amorphous HfO$_2$ film surface with an areal OH density of 6.7/nm², reaction O-H* + Hf(MeCp)2Me(OMe) → O-Hf(MeCp)2(OMe)* + CH4 (Hf(MeCp)2Me(OMe) = methoxo(methyl)bis(methylcyclopentadienyl)hafnium) at a full inhibitor layer of trimethoxy(propyl)silane (bound by Si(nPr)(OMe)3 + H* → SiC5H13O2* + CH4O; 2.5 per nm²), surface cell area 1.19 nm², p = 10 Pa by transition-state theory on ωB97M-V//r2SCAN+rVV10 (remark: not checked against measurements; from a constrained structure, not a true saddle; one patch of a glass that a learned potential made; with estimated vibrations) => decadic logarithm of the rate coefficient in s⁻¹ for reaction out of the adsorbed state at 250 °C -38.3
gas-phase ion-pair formation e⁻ + GeH3(SMe) → GeH2(SMe)⁺ + H⁻ + e⁻ by PBE0-D3(BJ)//ωB97X-D3(BJ) (remark: not checked against measurements) => 0 K thermochemical threshold energy 9.73 eV
gas-phase reaction CoCp(CO)(NH3) → CoCp(CO) + NH3 by a collision-limit estimate on CCSD(T)//PBE0-D3(BJ) (remark: not checked against measurements; a ground state's spin is unsure; a large T1 diagnostic) => log10 of the upper-bound first-order rate constant (s⁻¹) in the high-pressure limit at 200 °C 10.7, log10 of the upper-bound first-order rate constant (s⁻¹) in the high-pressure limit at 300 °C 11.6, log10 of the upper-bound first-order rate constant (s⁻¹) in the high-pressure limit at 400 °C 12.3
bare bixbyite In2O3(111), ligand transfer O* + Hacac → O-H* + acac*, which hands acac to a top In atom (originally bonded to 5 O), 1.78 nm² cell by RPBE//r2SCAN+rVV10 (remark: not checked against measurements) => ΔE$_{ads}$ before reaction (negative if bound) 0.23 eV, ΔE$_{rxn}$ (separated reactants → product) 0.11 eV, reaction energy (from the separated reactants to the product, in the surface's lowest form found) -0.54 eV
cubic boron arsenide, chromium in an interstitial position, charge state q = 0 by r2SCAN + T-matrix and Boltzmann transport (remark: this method missed its lab check) => critical defect concentration for a 10% drop in κ$_L$ at room temperature 2.6e+17 cm^-3, critical defect concentration for a 50% drop in κ$_L$ at room temperature 2.7e+18 cm^-3
cyclo[C(CCH)CHCHCHCHCH](ads) on Mo(110) by detailed balance with unit sticking on RPBE//rev-vdW-DF2 (remark: the same calculation in rev-vdW-DF2 missed its lab check on binding energies) => desorption rate constant at 200 °C, log10(k/s⁻¹) -18.4, desorption rate constant at 300 °C, log10(k/s⁻¹) -11.8, desorption rate constant at 400 °C, log10(k/s⁻¹) -7.2
decomposition of surface-bound OCHC(O)O to surface-bound OC(O)CO and hydrogen adatom on Cu(111) by RPBE//rev-vdW-DF2 (remark: not checked against measurements) => reaction energy for separately adsorbed reactants and products 1.00 eV
one Ag atom on free-standing monolayer graphene with three missing atoms forming a trivacancy, adsorbed state, relaxed by r2SCAN+rVV10 (remark: this method missed its lab check) => vertical distance from the sheet midplane 1.46 Å